Calculated properties

Task: estimate the r2SCAN result for ZrRe (R-3m) (no spin).
Answer: density 12.38 g/cc, cohesive energy per atom 6.95 eV/atom and DOS at the Fermi level 0.482 per eV per atom

Q: What does r2SCAN give for LuCuSe2 (I-42d)?
A: The net magnetic moment μ is 0.0 μB per atom.

Q: What does r2SCAN give for HfOs2 (Fd-3m)?
A: The density is 18.69 g/cc, the cohesive energy per atom is 7.89 eV/atom and the DOS at the Fermi level is 0.936 per eV per atom.

Task: estimate the DD-r2SCANH with spin-orbit coupling result for AlF6RbTl2 (Fm-3m).
Answer: calculated bandgap 7.6 eV

Q: What does a study of an altermagnet's splitting in HSE06 (with r2SCAN+U's k-mesh correction) give for Rb4NaCr3F12 (I41md) (remark: from a coarse k-mesh)?
A: The HSE06 mean altermagnetic band splitting is 0.048 eV.

Task: estimate the r2SCAN result for CuGe3Li2Y3 (R3m).
Answer: formation energy per atom -0.7 eV/atom

Q: What does PBEsol+U+V (U and V by linear response) give for vanadium(V) oxide (Cc) (element: V)?
A: The maximum local magnetic moment (PBEsol+U+V) is 0.00 μ_B.

Task: estimate the PBE result for double perovskite Ca2MgO6Te.
Answer: density 4.51 g/cc, E_compound − E_competing phases 2 meV per atom and cohesive energy per atom 4.94 eV/atom

Task: estimate the HSE06 result for c-sodium thiophosphate.
Answer: formation energy per atom -1.0 eV/atom

Task: estimate the r2SCAN+rVV10 result for O6TeTmV (P-421m).
Answer: density 6.41 g/cc and E_compound − E_competing phases 76 meV per atom

Task: estimate the PBE result for AlGeNa (P4/nmm).
Answer: net magnetic moment μ 0.0 μB per atom

Task: estimate the r2SCAN result for EuSc2ThO6 (Pmc21).
Answer: average volume per atom 13 A^3/atom

Q: What does r2SCAN give for Al2AuGa4Pt2 (P-3m1)?
A: The average volume per atom is 18 A^3/atom.

Q: What does r2SCAN+rVV10 give for BCrF5 (C2)?
A: The site magnetic moment (max.) is 3.06 μ_B, the μ0M is 0.00 T and the energy advantage of parallel spin alignment over the best alternative arrangement is -23 meV per magnetic atom.

Task: estimate the r2SCAN result for CeIr5Si2 (Immm).
Answer: density 15.11 g/cc, E_compound − E_competing phases -7 meV per atom, cohesive energy per atom 6.89 eV/atom and DOS at the Fermi level 0.63 per eV per atom

Task: estimate the optB86b-vdW result for BrHSi4 (P2/m).
Answer: formation energy per atom -0.1 eV/atom